First-principles data

single gas-phase pair of neutral F and Cr atoms, lowest electronic state found, head-on collision, vs. center-of-mass energy by scalar-relativistic CCSD(T) (remark: not checked against measurements) => r_min(E = 1000 eV) 0.3868 Å
an isolated pair of neutral Ru and Sn atoms, lowest electronic state found, head-on collision, by centre-of-mass energy by scalar-relativistic Hartree-Fock (remark: not checked against measurements) => r_min(E = 3 eV) 2.031 Å, r_min(E = 10 eV) 1.781 Å, r_min(E = 30 eV) 1.525 Å, r_min(E = 100 eV) 1.224 Å, r_min(E = 300 eV) 0.956 Å, r_min(E = 1000 eV) 0.707 Å
single gas-phase pair of neutral Ar and Pd atoms, lowest electronic state found, head-on collision, vs. center-of-mass energy by scalar-relativistic LDA (remark: not checked against measurements) => r_min(E = 1000 eV) 0.570 Å, r_min(E = 3000 eV) 0.3893 Å
single gas-phase pair of neutral O and Zr atoms, lowest electronic state found, head-on collision, vs. center-of-mass energy by scalar-relativistic ωB97M-V (remark: not checked against measurements) => r_min(E = 1000 eV) 0.4327 Å, r_min(E = 3000 eV) 0.2817 Å
single gas-phase pair of neutral Ca and Hf atoms, lowest electronic state found, head-on collision, vs. center-of-mass energy by scalar-relativistic ωB97M-V (remark: not checked against measurements) => r_min(E = 300 eV) 0.839 Å, r_min(E = 1000 eV) 0.605 Å, r_min(E = 3000 eV) 0.4314 Å
single gas-phase pair of neutral Ge and Tc atoms, lowest electronic state found, head-on collision, vs. center-of-mass energy by scalar-relativistic Hartree-Fock (remark: not checked against measurements) => r_min(E = 3000 eV) 0.4453 Å
single gas-phase pair of neutral Li and W atoms, lowest electronic state found, head-on collision, vs. center-of-mass energy by scalar-relativistic PBE0 (remark: not checked against measurements; lacks spin-orbit coupling, which matters here) => r_min(E = 1 eV) 1.808 Å, r_min(E = 3 eV) 1.615 Å, r_min(E = 10 eV) 1.260 Å, r_min(E = 30 eV) 0.999 Å, r_min(E = 100 eV) 0.742 Å
single gas-phase pair of neutral Al and Rb atoms, lowest electronic state found, head-on collision, vs. center-of-mass energy by scalar-relativistic LDA (remark: not checked against measurements) => r_min(E = 1000 eV) 0.4999 Å, r_min(E = 3000 eV) 0.3262 Å
single gas-phase pair of neutral O and F atoms, lowest electronic state found, head-on collision, vs. center-of-mass energy by scalar-relativistic ωB97M-V (remark: not checked against measurements; the basis may hold a barely bound electron too tightly) => r_min(E = 30 eV) 0.765 Å
single gas-phase pair of neutral Ga and Ba atoms, lowest electronic state found, head-on collision, vs. center-of-mass energy by scalar-relativistic ωB97M-V (remark: not checked against measurements) => r_min(E = 1 eV) 2.375 Å, r_min(E = 3 eV) 2.121 Å, r_min(E = 10 eV) 1.792 Å, r_min(E = 30 eV) 1.486 Å, r_min(E = 100 eV) 1.160 Å, r_min(E = 300 eV) 0.900 Å
single gas-phase pair of neutral Al and In atoms, lowest electronic state found, head-on collision, vs. center-of-mass energy by scalar-relativistic MP2 (remark: not checked against measurements) => r_min(E = 1000 eV) 0.532 Å, r_min(E = 3000 eV) 0.360 Å
single gas-phase pair of neutral He and V atoms, lowest electronic state found, head-on collision, vs. center-of-mass energy by scalar-relativistic MP2 (remark: not checked against measurements) => r_min(E = 1 eV) 1.539 Å, r_min(E = 3 eV) 1.307 Å, r_min(E = 10 eV) 1.054 Å, r_min(E = 30 eV) 0.805 Å, r_min(E = 100 eV) 0.544 Å, r_min(E = 300 eV) 0.3659 Å